Simulation summary

At the r2SCAN+rVV10 level, orthorhombic Cs2RbInAs2 (No. 72) shows a number of 5p electrons per indium atom in filled states of 1.8, a number of 4s electrons per arsenic atom in filled states of 1.7, a band center ε_4s − E_VBM of occupied As states of -9.38 eV, a number of 4p electrons per arsenic atom in filled states of 4.3 and a band center ε_4p − E_VBM of occupied As states of -1.09 eV. At the r2SCAN level, tetragonal YFeCuSi2 (No. 119) shows an average net Bader charge per Y atom of 1.70 e, an average net Bader charge per Fe atom of -0.17 e, an average net Bader charge per Cu atom of -0.41 e and an average net Bader charge per Si atom of -0.56 e.